{"compound": "tetragonal PbCs₂Cl₂F₂", "space_group": "No. 139", "method": "r2SCAN+rVV10", "density [g cm⁻³]": 4.77, "E_compound − E_competing phases [meV per atom]": 29, "atomization energy per atom [eV per atom]": 3.71}
{"compound": "monoclinic VCrGaO₄F", "space_group": "No. 12", "method": "r2SCAN+U", "density [g cm⁻³]": 4.36, "E_compound − E_competing phases [meV per atom]": 14}
{"compound": "Cd2B9N9", "space_group": "P2/m", "method": "r2SCAN", "density [g cm⁻³]": 3.32, "E_compound − E_competing phases [meV per atom]": 29, "atomization energy per atom [eV per atom]": 6.26, "total density of states (TDOS) at EF [per eV per atom]": 0.04}
{"compound": "rhombohedral AlCa₃GeTe₂", "space_group": "No. 160", "method": "r2SCAN+rVV10", "density [g cm⁻³]": 4.03, "E_compound − E_competing phases [meV per atom]": 74, "atomization energy per atom [eV per atom]": 4.05, "total density of states (TDOS) at EF [per eV per atom]": 0.17}
{"compound": "rhombohedral In₆Au₃Cs", "space_group": "No. 166", "method": "r2SCAN", "density [g cm⁻³]": 8.12, "E_compound − E_competing phases [meV per atom]": 27, "atomization energy per atom [eV per atom]": 2.83, "total density of states (TDOS) at EF [per eV per atom]": 0.30}
{"compound": "orthorhombic InK₃Sb₂", "space_group": "No. 72", "method": "r2SCAN+rVV10", "density [g cm⁻³]": 3.40, "E_compound − E_competing phases [meV per atom]": -9, "atomization energy per atom [eV per atom]": 2.39}
{"compound": "TiW18O38", "space_group": "C2/m", "method": "r2SCAN", "density [g cm⁻³]": 10.43, "E_compound − E_competing phases [meV per atom]": 59, "atomization energy per atom [eV per atom]": 6.60, "total density of states (TDOS) at EF [per eV per atom]": 0.16}
{"compound": "monoclinic ordered AgBe₃Ga₀.₅Al₀.₅O₅", "space_group": "No. 6", "method": "r2SCAN", "density [g cm⁻³]": 5.07, "E_compound − E_competing phases [meV per atom]": 38, "atomization energy per atom [eV per atom]": 5.64}
{"compound": "monoclinic BiAsO", "space_group": "No. 11", "method": "r2SCAN", "density [g cm⁻³]": 8.09, "E_compound − E_competing phases [meV per atom]": 182, "atomization energy per atom [eV per atom]": 3.24, "total density of states (TDOS) at EF [per eV per atom]": 0.07}
{"compound": "orthorhombic calcium orthogermanate (Ca₂GeO₄)", "space_group": "No. 62", "experiment": "density = 3.53 g/cm³ (γ, olivine type)", "method": "r2SCAN", "density [g cm⁻³]": 3.56, "E_compound − E_competing phases [meV per atom]": -34, "atomization energy per atom [eV per atom]": 5.55}
{"compound": "cubic tin dioxide (SnO₂)", "space_group": "No. 217", "experiment": "SnO2 (P42/mnm): cohesive energy = 1381.1 kJ/mol (standard enthalpy of atomisation at 298 K); SnO2 (cassiterite, P42/mnm): density = 7 g/cm³ (synthetic)", "method": "r2SCAN+rVV10", "density [g cm⁻³]": 3.01, "E_compound − E_competing phases [meV per atom]": 570, "atomization energy per atom [eV per atom]": 4.44}
{"compound": "orthorhombic BaTe₄", "space_group": "No. 65", "system": "nonmagnetic calculation", "method": "r2SCAN+rVV10", "density [g cm⁻³]": 5.90, "atomization energy per atom [eV per atom]": 3.14, "total density of states (TDOS) at EF [per eV per atom]": 0.347}